Q: What does r²SCAN with a full core hole give for an O atom (neighbours Ga at 1.89 Å (which has 4 O), Ga at 1.90 Å (4 O), In at 2.15 Å (5 O)) in underdense amorphous InGaZnO4 of density 4.75 g/cm³ (defect-free quenched configuration #2, spectral broadening 1 eV, measured ZnO peak used as the energy calibration standard) (remark: such values missed their lab check; a learned potential made the glass)?
A: The oxygen K-edge photoabsorption onset (defined by σ reaching 0.25 Mb) is 532.03 eV, the O K-edge XAS centroid (528–548 eV) is 538.43 eV, the O K-edge XAS peak position (1st of 3 peaks) is 533.4 eV, the O K-edge absorption peak energy (2nd of 3 peaks) is 536.1 eV and the oxygen K-edge NEXAFS peak position (3rd peak out of 3) is 538.5 eV.